[r2SCAN] amorphous InGaZnO4, O atom (bonded to 2 In and 2 Ga; 2.86 Å from the defect) (the lower in coupling of 2 such) at an O vacancy with one H 3.5 Å away (charge -1; as H on metal; the missing O was bonded to 3 In and 1 Zn; the metals nearest to the vacant site are Zn at 1.5 Å, Zn at 1.7 Å, Zn at 1.8 Å, Zn at 2.4 Å and Zn at 3.2 Å) (remark: such values missed their lab check; a learned potential made the glass; metals trap two of the electrons, and in HSE06 such forms are almost never as stable as charge +1; includes a lasting rearrangement of the glass): ¹⁷O NMR quadrupolar coupling parameter C_Q = -3.08 MHz, asymmetry η_Q of the quadrupole coupling tensor = 0.84
[r2SCAN with semicore states] amorphous 1:4:1 indium-gallium-zinc oxide, O atom (bonded to 1 In and 2 Ga at 1.85 to 2.18 Å), quenched, defect-free, sample ID 3 (remark: such values missed their lab check; a learned potential made the glass): ¹⁷O NMR quadrupolar coupling parameter C_Q = 6.36 MHz
[r2SCAN with semicore states] a-In-Ga-O (cation ratio In:Ga = 1:5), O atom (bonded to 1 In and 2 Ga at 1.84 to 2.07 Å), quenched, defect-free, sample ID 4 (remark: such values missed their lab check; a learned potential made the glass): ¹⁷O NMR quadrupolar coupling parameter C_Q = 4.63 MHz
[r2SCAN] amorphous In-Ga oxide (In:Ga = 2:1), O atom (bonded to 4 In; 3.85 Å from the defect) at interstitial H (charge +1; as a hydroxyl; nearest metals Ga at 2.4 Å, In at 2.6 Å, Ga at 2.8 Å, Ga at 2.9 Å and In at 3.0 Å) (remark: such values missed their lab check; a learned potential made the glass; the sign means little, as η is near 1): ¹⁷O NMR quadrupolar coupling parameter C_Q = 1.60 MHz, asymmetry η_Q of the quadrupole coupling tensor = 1
[r2SCAN] amorphous Ga-Zn oxide (Ga:Zn = 2:1), O atom (neighbours Ga at 1.83 Å (which has 3 O), Ga at 1.84 Å (4 O), Zn at 2.05 Å (4 O); 2.84 Å from the defect) at interstitial H (charge -1; as H on metal; nearest metals Ga at 1.6 Å, Zn at 2.1 Å, Zn at 2.8 Å, Ga at 2.9 Å and Zn at 3.5 Å) (remark: such values missed their lab check; a learned potential made the glass; usually not the lowest form at this charge; includes a lasting rearrangement of the glass; the sign means little, as η is near 1): ¹⁷O NMR quadrupolar coupling parameter C_Q = 4.97 MHz, asymmetry η_Q of the quadrupole coupling tensor = 0.93
[HSE06 on r2SCAN geometries] a-Ga-Zn-O (cation ratio Ga:Zn = 1:1), O atom (bonded to 2 Ga and 1 Zn; 3.37 Å from the defect) at an O vacancy holding two H (charge 0; as two H on metals; the missing O was bonded to 2 Ga and 1 Zn; nearest metals Ga at 1.8 Å, Zn at 2.0 Å, Zn at 3.0 Å, Zn at 3.1 Å and Ga at 3.2 Å) (remark: such values missed their lab check; a learned potential made the glass; includes a lasting rearrangement of the glass; the sign means little, as η is near 1): ¹⁷O NMR quadrupolar coupling parameter C_Q = 4.13 MHz
[HSE06 on r2SCAN geometries] amorphous In-Ga oxide (In:Ga = 1:2), O atom (bonded to 1 In and 2 Ga; 3.73 Å from the defect) at interstitial H (charge -1; as a hydroxyl; nearest metals Ga at 2.4 Å, Ga at 2.5 Å, Ga at 2.8 Å, In at 2.9 Å and In at 3.2 Å) (remark: such values missed their lab check; a learned potential made the glass; metals trap two of the electrons, and in HSE06 such forms are almost never as stable as charge +1; includes a lasting rearrangement of the glass): ¹⁷O NMR quadrupolar coupling parameter C_Q = 5.00 MHz
[r2SCAN] a-In-Zn-O (cation ratio In:Zn = 1:2), O atom (bonded to 2 In and 2 Zn; 3.01 Å from the defect) at an O vacancy holding one H (charge +1; as H on metal; the missing O was bonded to 2 In and 2 Zn; nearest metals Zn at 1.9 Å, In at 2.0 Å, Zn at 2.3 Å, In at 2.4 Å and Zn at 3.3 Å) (remark: such values missed their lab check; a learned potential made the glass): ¹⁷O NMR quadrupolar coupling parameter C_Q = 2.21 MHz, asymmetry η_Q of the quadrupole coupling tensor = 0.79
[HSE06 on r2SCAN geometries] amorphous 2:3:1 indium-gallium-zinc oxide, O atom (bonded to 2 Ga and 1 Zn; 3.13 Å from the defect) at interstitial H (charge -1; as a hydroxyl; nearest metals Ga at 2.4 Å, Zn at 2.6 Å, In at 2.8 Å, Ga at 3.0 Å and Ga at 3.1 Å) (remark: such values missed their lab check; a learned potential made the glass; metals trap two of the electrons, and in HSE06 such forms are almost never as stable as charge +1; includes a lasting rearrangement of the glass): ¹⁷O NMR quadrupolar coupling parameter C_Q = 5.19 MHz
[LAK on r2SCAN geometries] a-Ga-Zn-O (cation ratio Ga:Zn = 5:1), O atom (bonded to 2 Ga and 1 Zn at 1.83 to 1.95 Å) (the higher in coupling of 2 such), quenched, defect-free, sample ID 8 (remark: such values missed their lab check; a learned potential made the glass): ¹⁷O NMR quadrupolar coupling parameter C_Q = 5.01 MHz
[HSE06 on r2SCAN geometries] a-In-Zn-O (cation ratio In:Zn = 2:1), O atom (bonded to 2 In and 2 Zn; 3.02 Å from the defect) at interstitial H (charge +1; as a hydroxyl; nearest metals Zn at 2.4 Å, Zn at 2.5 Å, In at 2.6 Å, Zn at 2.6 Å and Zn at 3.0 Å) (remark: such values missed their lab check; a learned potential made the glass): ¹⁷O NMR quadrupolar coupling parameter C_Q = -2.03 MHz